compound, case, functional, remark, result
clean ruthenium (0001) surface, "reaction Ru(tmm)(CO)3 → Ru(tmm)(CO)2* + CO* (Ru(tmm)(CO)3 = tricarbonyl(trimethylenemethane)ruthenium) at a full inhibitor layer of trichloro(propyl)silane (bound by Si(nPr)Cl3 → SiC3H7Cl* + 2 Cl*; 1.3 per nm²), 1.57 nm² supercell", r2SCAN+rVV10, "the inhibitors move aside, over an unknown barrier", smaller reactive Ru-C separation at the transition state 1.90 angstrom; longer reacting Ru-C distance at the transition state 2.75 angstrom; transition-state Ru–Ru distance between the reacting atoms 2.73 angstrom
clean copper (111) surface, "reaction Ru(tmm)(CO)3 → Ru(tmm)(CO)2* + CO* (Ru(tmm)(CO)3 = tricarbonyl(trimethylenemethane)ruthenium) at a full inhibitor layer of butylphosphonic acid (bound by BuPO3H2 → PC4H10O3* + ½ H2; 5.4 per nm²), 1.48 nm² supercell", r2SCAN+rVV10, "a surface atom is drawn up, over an unknown barrier; an unconfirmed saddle; the inhibitors move aside, over an unknown barrier", reacting Ru-C distance at the transition state 2.75 angstrom; reacting Ru-Cu distance at the transition state 2.50 angstrom; reacting C-Cu distance at the transition state 1.83 angstrom